Computed values

BLYP+D3(BJ) predicts that SrO4Br2 (Ccce) (remark: without LO-TO splitting) has a highest-frequency Γ mode without LO–TO splitting of 693 cm^-1.

WC predicts that SrAlO3 (Pm-3m) (+3% shear strain between [110] and [001]) (remark: without LO-TO splitting) has a highest-frequency Γ mode without LO–TO splitting of 667 cm^-1.